Calculated properties

YScAlInN4 (Pmm2) by HSE06 => computed energy band gap 2.38 eV
In2AlPAs2 (Cm) by HSE06@PBE => computed energy band gap 1.10 eV